Crystal	Symmetry	System	Functional	Result
monoclinic HfO₂	P2₁/c, No. 14	Y_Hf–Mg_Hf, charge 0, spin 1/2, about C1 symmetry, nucleus: Hf with 7 O at 2.05 to 2.29 Å, 2.29 Å from the atom with the most spin	PBEsol on HSE06 geometries	Voronoi spin population of the atom -0.004 electrons
4H-SiC	-	Si_C–Ga_Si, 4H polytype, charge 0, spin 1/2, on the hexagonal site of Si and the quasi-cubic site of C, about Cs symmetry, nucleus: Si with 3 Si at 2.15 to 2.16 Å and 1 Ga at 2.29 Å, part of the defect and with the most spin	HSE	Voronoi spin population of the atom 0.354 electrons; site-projected net spin of s character (PAW sphere) 0.008 electrons; p-projected spin magnetization within the atom's PAW sphere 0.175 electrons; atomic d spin population ρ_d (PAW sphere) 0.005 electrons